Calculated properties

Crystal; Space group; Theory; Elastic Debye temperature [K]
La3Y2LuSb3Bi3; No. 8; PET-OMAD-S (machine-learned potential); 162.9
NbVW2; No. 216; GGA-PBEsol; 313.1
RbICl2; R-3m; GGA-PBEsol; 121.3
AgInCl3Br; P1; LDA; 101.7
Ge3Si2C; No. 119; GGA-PBEsol; 478.0
Hf2Sn; No. 65; HSEsol; 262.0
Sr2Li2MgO2Se2; No. 139; GGA-PBEsol; 419.6
SrAuNiZn; No. 160; GGA-PBEsol; 187.9
In3BN2P2; No. 115; GGA-PBEsol; 380.7
Sc2SnS4; No. 12; GGA-PBEsol; 333.0
YHfNO2; No. 24; GGA-PBEsol; 394.0
AgTlSnCl6; No. 149; GGA-PBEsol; 122.1